First-principles data

At the HSE06 level, As substituting for Ge (site 3 of 4) in GeSiC (P1) (1 in 8) shows an electronic DOS in a window of about ±0.4 eV centered on the Fermi energy of 0.070 states/eV per atom.